DFT results

Formula, Space group, Method, Result
TiAl3-type Pd3In, I4/mmm, DFT-r2SCAN, lightness in the CIE L*a*b* color space 83; CIELAB red-green coordinate a* -1; b* coordinate in CIELAB colour space 5; C*_ab 5
Ba2CaAg6, P6/mmm, DFT-r2SCAN, formation enthalpy -0.25 eV per atom
BaCuIn2, Cmcm, DFT-r2SCAN, Bader volume averaged over Ba sites 29.8 Å^3; Bader volume averaged over Cu sites 19.2 Å^3; Bader volume averaged over In sites 29.9 Å^3
Mg4Au5In, P4/mmm, DFT-r2SCAN, volume-normalized absorption cross section of a small nanosphere in water (400–700 nm) 8.0 μm²/μm³; volume-normalized absorption cross section of a small nanosphere in water (700–1350 nm) 1.9 μm²/μm³
Sm6US12, R-3, r2SCAN+rVV10, valence-band separation E_v1 − E_v2 0.00 eV
Rb3CmO4, P2/c, DFT-r2SCAN, formation energy relative to the convex hull 0.0 meV/atom; energy of cohesion 4.14 eV per atom; mass per unit volume 5.88 g/cm³; net magnetisation 5 μB per formula unit; formation energy with SOC -2.014 eV per atom
K4Na2BiSb, P-6m2, r2SCAN+rVV10, formation energy relative to the convex hull 1 meV/atom; energy of cohesion 1.97 eV per atom; mass per unit volume 2.93 g/cm³; formation energy with SOC -0.549 eV per atom
C36H28Fe3N10S2, P-1, r2SCAN+rVV10, shortest C–H bond length 1.08 Å; shortest C–N bond length 1.18 Å; N–N nearest-neighbor distance 1.31 Å; shortest C–S bond length 1.62 Å; shortest Fe–N bond length 1.92 Å; shortest Fe–C bond length 2.01 Å
Gd2CuO4, Cmce, DFT-r2SCAN, electron occupation of the 2p subshell per oxygen atom 4.9; O 2p-band center vs. VBM (occupied states) -2.50 eV
ordered In2Se0.5S2.5, Pmmn, r2SCAN+rVV10, electron mass parallel to the b-axis 0.14 m0; electron effective mass along [001] 0.15 m0; m_e* along a 0.16 m0
Na3Ag(NO3)4, R32, DFT-r2SCAN, Bader volume averaged over Na sites 8.4 Å^3; Bader volume averaged over Ag sites 20.1 Å^3; Bader volume averaged over N sites 5.9 Å^3; Bader volume averaged over O sites 15.4 Å^3
CoGe, P6/mmm, DFT-r2SCAN, shortest Co–Ge bond length 2.39 Å